First-principles data

At the PBE+D3(BJ) level, a neutral vacant indium site (4-fold site) in trigonal In$_2$GaS$_4$ in No. 156 (28-atom simulation cell, with respect to the elemental phases) shows a formation energy of -0.8 eV.